At the HSE06 level, a (110) slab of intermetallic Y5PtAu4 in P4/mmm (5.0 Å thick) shows a calculated band gap of 0.00 eV.
According to rev-vdW-DF2, a (110) slab of intermetallic Mg2Rh3In in P4/mmm (4.4 Å thick) has a calculated band gap of 0.00 eV.
According to r²SCAN, Mg4SnTe5 (magnesium tin telluride) in Imm2 has a calculated band gap of 1.43 eV.
At the LDA (VWN) level, the (101) surface of TiZn in P4/mmm (18.0 Å film) shows a calculated band gap of 0.00 eV.